Computed values

| Crystal | Space group | Case | Functional | Remark | Result |
|---|---|---|---|---|---|
| In5AgCa2 | I4/mmm, #139 | neutral In_{i} defect, 32-atom cell, chemical potentials of the pure elements | PBEsol | doubtful: a reported test of magnetic order or of stability may not show what is said of it | formation enthalpy -0.55 eV |
| dolomite-type CoCaC2O6 | - | - | PBEsol | - | highest spin moment of any atom 2.558 μB |
| Heusler Co2FeGe | Fm-3m, #225 | Pb_{Ge} defect, 25% Pb substitution | r2SCAN | doubtful | DOS spin polarization near E_F 1.41 % |
| PbK2SeTe | P21/m, #11 | - | PBEsol | - | lowest zone-centre optic mode frequency (negative when imaginary) 31.09 cm⁻¹ |
| K3Cl2I(11-20) | P-3m1, #164 | 4.6 Å thick film | r²SCAN+D3(BJ) | - | valence band maximum below the vacuum level 5.73 eV |
| L12 AgPt3 | Pm-3m, #221 | Rh_{Ag} defect, 1 of 8 replaced | HSE06 | - | substitutional energy -0.14 eV |
| In3WTi4 | P4/mmm, #123 | - | HISS | - | electronic density of states near the Fermi level (within about 0.4 eV) 0.464 states/eV per atom |
| CrV5(10-10) | P63/mmc, #194 | 4.3 Å thick film | r²SCAN+rVV10 | - | vacuum work function 4.27 eV |
| Cs2GeBr3Cl2I | Cm, #8 | - | mBEEF | - | formation enthalpy -1.39 eV atom⁻¹ |
| nickel diselenide | P-3m1, #164 | two-dimensional crystal, 2L | r2SCAN | - | electronic density of states near the Fermi level (within about 0.2 eV) 0.436 states/eV per atom |
| La6Te3SeS2 | C2/m | (010) surface, 19.3 Å film | HSE06 | - | vacuum work function 2.38 eV |
| Al2GaN2As | P1, #1 | neutral V_{As} defect (site 1 of 2), 24-atom cell, chemical potentials of the pure elements | r2SCAN | - | formation enthalpy 1.58 eV |
| ordered Mg0.25Cd0.75S0.75Se0.25 | P3m1, #156 | - | r2SCAN | - | lattice parameter along the a axis 4.171 Å; cell parameter along the c axis 13.58 Å |
| HfSn2F8 | C2/m, #12 | two-dimensional crystal, 2L | HISS | doubtful | average electron effective mass 3.33 m_0 |
| PbSnRu2O6 | R3 | neutral Ru vacancy (site 1 of 2), 30-atom cell | r2SCAN | - | electronic density of states near the Fermi level (within about 0.4 eV) 0.345 states/eV per atom; DOS spin polarization near E_F -69.00 %; M_tot per cell 7.937 μB; highest spin moment of any atom 1.129 μB |
| Pt2RhY | P4/mmm, #123 | neutral Pt_{Y} defect, 32-site supercell | r2SCAN | - | average outward relaxation of the first-neighbor shell around the defect -0.084 Å; maximum atomic displacement in the host lattice 0.107 Å |
| ordered InP0.25As0.75 | P2221, #17 | Si_{As} defect (site 3 of 3), 1 of 12 replaced | r²SCAN+D3(BJ) | doubtful | M_tot per cell 0.222 μB; highest spin moment of any atom 0.059 μB |
| K2RbI3 | P-3m1, #164 | - | r²SCAN+rVV10+SOC | - | direction-averaged hole mass m_h (harmonic mean) 1.040 m_0 |
| LiAgCu4Ga2S8 | Amm2 | - | LDA | - | electronic density of states near the Fermi level (within about 0.4 eV) 0.616 states/eV per atom |
| Y4InSe3 | I4/mmm | (100) surface, 11.6 Å film | HSE06 | doubtful | electronic density of states near the Fermi level (within about 0.2 eV) 0.272 states/eV per atom |
| Ga2V5Si | Fmmm, #69 | neutral Si_{Ga} defect, 32-atom cell, chemical potentials of the pure elements | r²SCAN+SOC | doubtful: it includes the strain energy of another functional's geometry | formation enthalpy -1.10 eV |
| RbSb2Se4(110) | P-1, #2 | 10.6 Å thick film | PBEsol | - | specific surface energy 0.22 J/m^2 |
| ordered CdSe0.5Te0.5(010) | Cm, #8 | 8.9 Å thick film | HSE06 | - | theoretical direct gap E_g,dir 2.246 eV |
| ordered Mg0.5Zn0.5Ni2 | F-43m, #216 | Ga_{Zn} defect, 1 of 4 replaced | PET-OMat-S (machine-learned potential) | - | substitutional energy -0.23 eV |
| TaTiGe | P31m, #157 | neutral V_{Ta} defect, 27-atom cell, chemical potentials of the pure elements | optB88-vdW | doubtful: it includes the strain energy of another functional's geometry | formation enthalpy 1.65 eV |
| ZnMg5O6 | Pmmm, #47 | N_{O} defect (site 3 of 4), 1 of 24 replaced | HSE06 | - | theoretical largest E_g near the Fermi energy 3.112 eV; theoretical energy gap between occupied and unoccupied states 1.832 eV; M_tot per cell 1 μB; highest spin moment of any atom 0.411 μB |
| Cu2Pd8Fe | C2/m, #12 | - | EAM (force field) | - | V/N 14.0 A^3/atom |
| InIr2Zr(100) | I4/mmm, #139 | 6.4 Å thick film | vdW-DF-C09 | - | vacuum work function 4.08 eV |
| YLa4Se5(110) | I4/mmm, #139 | 8.9 Å thick film | r²SCAN+rVV10 | - | vacuum work function 2.26 eV |
| AgIn2AsTe2 | I-4m2 | - | r2SCAN | - | lattice parameter along the a axis 4.451 Å; cell parameter along the c axis 19.43 Å; theoretical density 5.758 g/cm^3; mean nearest-neighbour (NN) spacing 2.722 Å; average distance from As to its 4 nearest neighbors 2.670 Å |
| AlTa4C3 MAX phase | - | Au_{Ta} defect (6-fold site), 12.5% Au substitution | r²SCAN+SOC | - | electronic density of states near the Fermi level (within about 0.4 eV) 0.303 states/eV per atom |
| KCl2 | C2/m, #12 | - | PBEsol | - | V/N 30.7 A^3/atom |